| Compound | Space group | Theory | Remark | ν_VRH | Longitudinal wave speed cL in a polycrystal [km/s] | Aggregate shear-wave velocity VS [km/s] | ΘD (elastic) [K] | measured |
|---|---|---|---|---|---|---|---|---|
| SbTeSe | P-1 | DFT-PBEsol | - | 0.284 | 2.470 | 1.356 | 146.9 | - |
| Y2Ir2O7 | Fd-3m | DFT (r2SCAN) | - | 0.331 | 6.204 | 3.115 | 455.6 | - |
| AlPd3 | No. 221 | DFT-PBEsol | - | 0.356 | 5.201 | 2.461 | 340.0 | - |
| Fe6In2Pb3Sn | No. 44 | DFT (r2SCAN) | not the ground state | 0.256 | 3.712 | 2.126 | 261.1 | - |
| NiPd3Au2Zn2 | Fmmm | DFT-PBEsol | - | 0.366 | 4.335 | 1.993 | 275.1 | - |
| B1 InN | - | vdW-DF3-opt2 | - | 0.250 | 5.998 | 3.464 | 490.1 | InN (P63mc): Debye temperature 660 K (calorimetric, fit over narrow temperature range, heat capacity Debye fit) |
| ordered Hf0.5Ti0.5ZrCoSi2 | No. 21 | DFT (r2SCAN) | - | 0.334 | 5.730 | 2.864 | 379.5 | - |
| Mn3FeC4 | Pmm2 | DFT-PBEsol | - | 0.371 | 7.896 | 3.574 | 574.9 | - |
| Cl6KV | No. 216 | DFT-PBEsol | - | 0.356 | 2.387 | 1.127 | 124.9 | - |
| GaHf3Mn2Sb2Zr | No. 38 | DFT-PBEsol | not the ground state | 0.389 | 3.680 | 1.572 | 195.5 | - |
| H6LiNa2Rh | No. 225 | DFT-PBEsol | - | 0.185 | 5.497 | 3.416 | 533.6 | - |
| B1 MgSe | - | DFT (r2SCAN) | - | 0.215 | 5.538 | 3.336 | 401.4 | - |